Calculated properties

DFT-r2SCAN gives BaHf(PO4)2 (space group C2/m) a volume of 14.9 Å³/atom.

r2SCANh gives Ca15ScBO48Se15 (space group P1) a volume of 13.9 Å³/atom.

HSEsol predicts that Sr2BeSO6H2F2 (space group C2) has a volume of 11.8 Å³/atom.

DFT-PBEsol predicts that Ba4Zr4Al14Te (barium zirconium aluminum telluride) (space group P2/m) has a volume of 26.6 Å³/atom.

DFT-r2SCAN gives Ga3Na3SiSe8 (space group P4/nbm) a volume of 25.0 Å³/atom.

r2SCAN+rVV10 gives Y2ZnSe4 (space group Fd-3m) a volume of 26.6 Å³/atom.

DFT-r2SCAN gives LaHfN2 (lanthanum hafnium nitride) (space group P63/mmc) a volume of 14.6 Å³/atom.

r2SCAN+U predicts that CrNi7Y7LiF40 (space group P1) has a volume of 14.0 Å³/atom.